MgLaCuP2 (P3m1), Sb substituting for Mg, 1 in 6 / PBEsol (remark: doubtful) / net spin moment of the cell: 0.394 μB / largest spin moment on one atom: 0.024 μB
Al5CoCu2Ru2 (P4mm), Co_Cu^{0} (next to 8 Al, 5 Cu and 1 Ru), 40-atom host supercell / PBEsol (remark: doubtful) / net spin moment of the cell: 0.520 μB / largest spin moment on one atom: 0.191 μB
mercury oxide (HgO) (C2/c), Ag_Hg, 1 in every 18 substituted / r2SCAN / net spin moment of the cell: 1 μB / largest spin moment on one atom: 0.399 μB
M'-type gadolinium tantalate, Nb_Ta, 1 in every 4 substituted / SOGGA / net spin moment of the cell: 28 μB / largest spin moment on one atom: 6.786 μB